[binary-encounter-Bethe (BEB) theory on G0W0 levels//ωB97X-D3(BJ)] gaseous SnO2, name: tin dioxide (remark: this method missed its lab check): peak value of the total electron ionisation cross-section Q_ion = 7.18 Å²
[harmonic transition-state theory on RPBE//rev-vdW-DF2] reaction AlH3(N(CH3)3)* → AlH2(N(CH3)3)* + H* on Al-terminated θ-CuAl2(001) precovered with 21.9 Cu per nm², 1.46 nm² of surface per periodic cell (remark: the layer has a lower arrangement that the search missed; the surface itself rearranges; counts from the reactant's rearranged layer; the layer is metastable; may be too fast, as any rise to the separated fragments isn't counted): common logarithm of the reaction probability per molecule striking the surface from the gas at 300 °C = 0.0
[r²SCAN] amorphous indium-gallium oxide (1:2 In:Ga), Ga atom (neighbours O at 1.83, 1.87, 1.89 and 2.24 Å; H at 1.72 Å; nearest metal Ga at 2.85 Å; 1.72 Å from the defect) at an O vacancy holding one H (charge -1; as H on metal; the missing O was bonded to 1 In and 3 Ga; nearest metals Ga at 1.7 Å, Ga at 1.9 Å, Ga at 2.2 Å, In at 2.5 Å and Ga at 3.4 Å) (remark: not checked against measurements; a learned potential made the glass; it may ionize in a larger cell; metals trap two of the electrons, and in HSE06 such forms are almost never as stable as charge +1; without the cell's charged background, about 0.2 eV higher per unit of positive charge; with the core hole its sign may differ): Ga 1s binding energy shift in the initial-state approximation, relative to the Ga mean in the pristine film = 0.24 eV, initial-state Ga 1s core-level shift (CLS) from the same atom's binding energy in the pristine structure = 0.47 eV
[HISS] O-vacancy defect with 2 added H near the interface of amorphous HfO2 on amorphous SiO2, model 2, z = 0.3 Å into amorphous HfO2, with z = 0 at interface 1 (remark: one site in one model; a lower structure may be missing; the passivant doesn't stay bonded at the defect; includes a wider rearrangement of the stack; an unsure charge correction; not checked against measurements): energy of reaction for passivation, atoms referenced to H2 molecules, Fermi energy at midgap of a-HfO2 (negative = exothermic) = -0.45 eV
[B2GP-PLYP-D3(BJ)//ωB97X-D3(BJ)] the gas-phase ion-pair formation e⁻ + ScEt2(NH2) → ScEt2⁺ (rearranged) + NH2⁻ + e⁻ (remark: not checked against measurements): thermochemical threshold at 0 K = 9.11 eV
[rev-vdW-DF2] AlI2 adsorbed on Al/Cu-terminated η2-CuAl(001) (axes b < c < a) (remark: this method missed its lab check; some starts fell apart, so it may be short-lived): formation energy, ΔE_form, using solid Al, HI gas and H2 gas as references = -3.40 eV
[r²SCAN] amorphous phase of In-Ga-Zn-O with 2:1:2 cation stoichiometry, O atom (neighbours Ga at 1.84 Å (which has 4 O), Zn at 2.00 Å (4 O), Zn at 2.07 Å (3 O), Zn at 2.28 Å (4 O); 2.63 Å from the defect) at interstitial H (charge -1; as H on metal; nearest metals Zn at 1.7 Å, Zn at 1.7 Å, In at 3.2 Å, In at 3.2 Å and Zn at 3.5 Å) (remark: not checked against measurements; a learned potential made the glass; usually not the lowest form at this charge; without the cell's charged background, about 0.2 eV higher per unit of positive charge; with the core hole its sign may differ): O 1s binding energy shift in the initial-state approximation, relative to the O mean in the pristine film = -0.41 eV, initial-state O 1s core-level shift (CLS) from the same atom's binding energy in the pristine structure = -0.46 eV
[transition-state theory on rev-vdW-DF2//r2SCAN+rVV10] H-terminated Si(100)-(2×1) (one H per dimer atom), etch step H2O2(g) → H2O (near the surface, with no covalent bond to it) + O (on the site's neighbour Si and the site's own Si), with the surface's Si-Si (the named bond) parted (the first reaction of H2O2 near the Si-Si back bond of (*Si)2(*SiH)Si(OH)), computational cell spanning 1.18 nm² in the surface plane (remark: r2SCAN+rVV10 missed its lab check on barriers; a lower path may exist; another bond may react more easily): log10(r/s⁻¹) for barrier crossing per vacant site from the gas at 1 Torr and 25 °C = -1.6, log10(r/s⁻¹) for barrier crossing per vacant site from the gas at 1 Torr and 250 °C = -0.2, log10(r/s⁻¹) for barrier crossing per vacant site from the gas at 1 Torr and 600 °C = 0.7, log10 of the forward rate constant (s⁻¹) at 25 °C, starting from the adsorbed reactant = 2.3, log10 of the forward rate constant (s⁻¹) at 250 °C, starting from the adsorbed reactant = 6.6, log10 of the forward rate constant (s⁻¹) at 600 °C, starting from the adsorbed reactant = 9.0
[HSE06 on r2SCAN geometries] Sb-doped InGaZnO4 (R3m, 25% of Zn sites substituted, 3.1×10²¹ cm⁻³), Ga/Zn layered crystal (distinct Ga and Zn layers), neutral dopant superlattice, pristine r2SCAN lattice constants, dopant site symmetry 1, without spin-orbit coupling (remark: not checked against measurements; the host is distorted throughout the cell; another form is close in energy, and other methods may prefer it; the valence band edge is ill-defined): dopant-induced energy shift of the lowest-lying state split from the valence-band edge = -0.381 eV, spectral weight carried by the lowest component of the split valence band maximum = 13 %, doping-induced shift of the second-lowest sublevel of the split valence band edge = -0.041 eV, spectral weight in the next-to-lowest level arising from valence band edge splitting = 11 %, doping-induced energy shift of the 3rd-lowest sublevel of the split valence band edge = 0.771 eV, spectral weight of the third-lowest split valence-band-edge level = 8 %
[HISS] alpha-quartz SiO2, complex of a substitutional Ga impurity at the Si site and a substitutional Zr impurity at the Si site (Ga(Si)–Zr(Si)), total magnetic moment 1 μB for q = 0 and 0 μB for q = -1 (remark: the pair isn't bound at some charges): offset ΔQ of the potential energy curve minima for charge states 0 and -1 = 4.29 amu^½ Å, maximum atomic displacement between charge states 0 and -1 = 0.39 Å
[r²SCAN] amorphous phase of In-Ga-Zn-O with 1:1:4 cation stoichiometry, O atom (neighbours Ga at 1.91 Å (which has 4 O), Ga at 1.98 Å (4 O), Zn at 2.03 Å (4 O), In at 2.29 Å (5 O); 3.05 Å from the defect) at an O vacancy (charge +2; the missing O was bonded to 2 In and 2 Zn; nearest metals Zn at 2.2 Å, Zn at 2.2 Å, Ga at 2.7 Å, In at 2.8 Å and In at 2.9 Å) (remark: not checked against measurements; a learned potential made the glass; without the cell's charged background, about 0.2 eV higher per unit of positive charge; with the core hole its sign may differ): O 1s binding energy shift in the initial-state approximation, relative to the O mean in the pristine film = 0.84 eV, initial-state O 1s core-level shift (CLS) from the same atom's binding energy in the pristine structure = 0.96 eV
[r2SCAN+rVV10] a 4-atom Mg cluster on monolayer MoSe2, lowest heaped or upright form: smallest Mg-Mg separation within the cluster = 2.89 Å, minimum distance to surface Se atoms = 2.74 Å, Bader net charge on the supported cluster (positive = electron-deficient) = 2.50 e, cluster net spin magnetic moment from Hirshfeld analysis = 0.0 μB, binding energy of the cluster to the surface, relative to the free cluster in the same frozen geometry (positive if bound) = 1.97 eV
[RPBE on r2SCAN geometries] NbSi2 (P6222, hexagonal), vacancy-mediated Pd diffusion, substitutional on the Si site, paired with a Si vacancy, chemical potentials limited by the elemental phases or spontaneous vacancy formation, competing compounds neglected (remark: the same calculation in r2SCAN missed its lab check; diffusion in real samples may be far faster): Q with thermal equilibrium vacancies (Nb-rich limit) = 2.09 eV, Q with thermal equilibrium vacancies (Si-rich limit) = 2.88 eV
[rev-vdW-DF2] Ti(N(CH3)2)2Cl2 adsorbed on Al-terminated γ-TiAl(110) precovered with 7.3 Cl per nm², 1.37 nm² cell (remark: the surface itself rearranges; the layer rearranges into a lower form than its reference; the layer has a lower arrangement that the search missed; the search may have missed a lower arrangement of the layer; may include a further rebuilding of the surface; the layer is metastable): minimum bond length from adsorbed-species chlorine to surface aluminum = 2.50 Å, Ti–N bond length in the adsorbate = 1.86 Å, longest carbon-nitrogen bond length in the adsorbate = 1.46 Å, longest titanium-chlorine bond length in the adsorbate = 2.35 Å
[LAK with a full core hole on r2SCAN geometries] amorphous indium-gallium oxide (3:1 In:Ga), O atom (neighbours In at 2.14 Å (which has 4 O), In at 2.15 Å (5 O), In at 2.29 Å (5 O), In at 2.37 Å (6 O)), undefected host, quenched structure no. 6, broadening width 1 eV, energies corrected to reproduce the experimental peak in ZnO (remark: such values missed their lab check; a learned potential made the glass): rising-edge energy at 0.25 Mb in the O K-edge absorption spectrum = 531.40 eV, O K-edge XAS centroid (528–548 eV) = 538.14 eV, photon energy of the 1st of 3 absorption maxima at the oxygen K edge = 532.7 eV, O K-edge absorption peak energy (2nd of 3 peaks) = 537.6 eV, position of the 3rd of 3 oxygen K-edge X-ray absorption peaks = 542.9 eV
[PBE0-D3(BJ)//ωB97X-D3(BJ)] gas-phase ion-pair formation e⁻ + SeH(OSiMe3) → Se(OSiMe3)⁺ + H⁻ + e⁻ (remark: not checked against measurements): thermochemical threshold at 0 K = 10.26 eV
[HSE06] vacant O site near the interface of SiO2 on both polar faces of Al0.25Ga0.75N, a-SiO2/Al0.25Ga0.75N(000-1) N-face, interface 2, 4.1 Å into the a-SiO2, site bonded to 2 Si (remark: one site in one model): net spin magnetic moment in charge state 0 = 0.00 μB, minimum silicon–silicon separation across the vacancy in the 0 charge state = 2.34 Å
[r²SCAN] amorphous phase of In-Ga-Zn-O with 3:1:1 cation stoichiometry, In atom (bonded to 6 O; 3.36 Å from the defect) at an O vacancy holding two H (charge +2; as one H on metal and a hydroxyl; the missing O was bonded to 1 In and 2 Ga; nearest metals Ga at 1.9 Å, Ga at 2.2 Å, In at 2.8 Å, In at 3.4 Å and In at 3.5 Å) (remark: such values missed their lab check, which had only other elements; a learned potential made the glass): indium-115 quadrupolar coupling C_Q = 156 MHz, electric-field-gradient (EFG) asymmetry η = 0.74
[LDA] parallel bilayer of GaSe-type InS in AbbA BccB stacking, stacking listed bottom to top, anions in uppercase (remark: not checked against measurements): valence band edge Ev relative to the vacuum above the top surface = -6.237 eV, EC − E_vac,top = -4.824 eV
[r2SCAN+rVV10 on rescaled r2SCAN geometries] Ta (Im-3m, cubic), B bound to a monovacancy (remark: not checked against measurements): base-10 logarithm of the number of vacancies per host atom needed to bind half of the boron atoms at 100 °C = -19.3, base-10 logarithm of the number of vacancies per host atom needed to bind half of the boron atoms at 400 °C = -11.4, base-10 logarithm of the number of vacancies per host atom needed to bind half of the boron atoms at 800 °C = -7.7
[ωB97M-V//ωB97X-D3(BJ)] the gas-phase oxidative addition PtCl2(CO) + HF → PtHCl2F(CO) (remark: this method missed its lab check on activation energies): enthalpic barrier at 298 K from infinitely separated reactants along the singlet reaction path = 112.8 kJ/mol
[r²SCAN] amorphous indium-zinc oxide (1:3 In:Zn), O atom (bonded to 1 In and 3 Zn; 3.78 Å from the defect) at an O vacancy holding two H (charge +2; as one H on metal and a hydroxyl; the missing O was bonded to 3 In and 1 Zn; nearest metals Zn at 1.7 Å, In at 2.0 Å, In at 2.6 Å, In at 3.0 Å and In at 3.6 Å) (remark: not checked against measurements; a learned potential made the glass; without the cell's charged background, about 0.2 eV higher per unit of positive charge; with the core hole its sign may differ): O 1s binding energy shift in the initial-state approximation, relative to the O mean in the pristine film = 0.46 eV, initial-state O 1s core-level shift (CLS) from the same atom's binding energy in the pristine structure = 0.17 eV
[rev-vdW-DF2] cyclic CCCH2CH2CCCHCH adsorbed on the Ir(100) surface (remark: this method missed its lab check): formation energy (reference species: CH4(g), H2(g)) = 6.83 eV
[PBEsol ΔSCF on r2SCAN+rVV10 geometries] clean anatase-TiO2(101) slab, surface Ti atom (bonded to 5 O, and to Cl of the adsorbate; 0.8 Å below the adsorbate-free surface's top heavy atom; one of 3 alike) beside intact adsorbed ZrCl4, adsorbed at a surface density of 0.86 × 10¹⁴ per cm² (remark: its lab check passed, but had no case like this; less sure, as electrons probably drifted into a level that the hole pulls down; less sure for a transition metal in a compound): Ti 2p3/2 chemical shift referenced to the substrate's own Ti 2p3/2 line = -0.03 eV
[HSE06 on r2SCAN+rVV10 geometries] yttrium and gadolinium co-doped monoclinic HfO2 (P21/c) on 6.25% and 6.25% of cation sites respectively, with 3.12% of O sites vacant for charge compensation, relaxed lattice parameters and positions (zero stress), one Hf28Y2Gd2O62 SQS, no configurational averaging (remark: not checked against measurements): energy above the polar orthorhombic phase (Pca2_1) = -42.8 meV per formula unit
[RPBE] molybdenum substituted on a Ti site at the CSL interface between C54-type TiSi2(001) and Si-terminated 3C-SiC(111), solute coverage of one atom per 0.59 nm², surface unit cells matched 3:7, relative rotation 10.7°, 1.6% and 1% strain on SiC, a < b < c setting (remark: not checked against measurements; an idealized interface, with no sites tried inside the SiC): min E_seg vs. substitutional solute in bulk TiSi2 (E_seg < 0: segregation favored) = 0.01 eV
[ωB97X-D3(BJ)] gas-phase protolysis SiH(N(CH3)2)3 + CH3OH → SiH(N(CH3)2)2(OCH3) + HN(CH3)2: reaction entropy change ΔS at 298 K and a pressure of 1 bar = 11.7 J/(mol K), change in zero-point energy on reaction = 4.8 kJ/mol
[LAK on r2SCAN geometries] amorphous In-Ga-Zn oxide (In:Ga:Zn = 4:1:1), In atom (bonded to 5 O and 1 H; to 6 O without the defect; 1.93 Å from the defect) at an O vacancy holding two H (charge 0; as two H on metals; the missing O was bonded to 3 In and 1 Zn; nearest metals In at 2.2 Å, Zn at 2.2 Å, In at 2.3 Å, In at 2.5 Å and Ga at 3.2 Å) (remark: such values missed their lab check, which had only other elements; a learned potential made the glass): indium-115 quadrupolar coupling C_Q = 62 MHz
[r²SCAN] amorphous gallium-zinc oxide (2:1 Ga:Zn), Ga atom (bonded to 4 O; 3.57 Å from the defect) at interstitial H (charge -1; as H on metal; nearest metals Ga at 1.6 Å, Ga at 2.5 Å, Ga at 2.9 Å, Ga at 3.0 Å and Ga at 3.2 Å) (remark: such values missed their lab check; a learned potential made the glass; usually not the lowest form at this charge): C_Q (e²qQ/h) of ⁷¹Ga = -17.0 MHz, electric-field-gradient (EFG) asymmetry η = 0.43
[r2SCAN+rVV10 + spin-orbit coupling] palladium adatom on free-standing single-layer 1T-PtS2 (remark: such values missed their lab check): donor level (0/+1) above Ev = 0.20 eV, donor level (0/+1) below Ec = 1.81 eV, Fermi-level position of the +1/0 charge-state transition, with the vacuum level as zero = -6.40 eV, acceptor level (−1/0) above Ev = 2.10 eV, acceptor level (−1/0) below Ec = -0.08 eV, Fermi-level position of the 0/-1 charge-state transition, with the vacuum level as zero = -4.50 eV
[G0W0@ωB97X-D3(BJ)//ωB97X-D3(BJ)] gaseous Al(NH2)3, name: triamidoaluminium: ionisation energy of occupied level 1, counted from the highest, degenerate levels grouped = 9.5 eV
[r2SCAN with semicore states] amorphous phase of In-Ga-Zn-O with 3:2:1 cation stoichiometry, O atom (bonded to 3 In and 1 Ga at 2.02 to 2.35 Å), quenched structure 5, no defects (remark: such values missed their lab check; a learned potential made the glass; the sign means little, as η is near 1): ¹⁷O QCC (C_Q) = 3.12 MHz